Computed values

LAK on r²SCAN geometries run on amorphous InGaZnO4 with a low mass density of 4.75 g cm⁻³, In atom (neighbours O at 2.07, 2.07, 2.11 and 2.20 Å; nearest metal Ga at 3.21 Å; 2.62 Å from the defect) at an O vacancy (charge +2; the missing O was bonded to 3 In; nearest metals In at 2.4 Å, In at 2.6 Å, In at 2.9 Å, Zn at 3.1 Å and In at 4.0 Å) (remark: such values missed their lab check, which had only other elements; a learned potential made the glass) finished: quadrupole coupling C_Q of ¹¹⁵In = 382 MHz, field-gradient asymmetry η = 0.70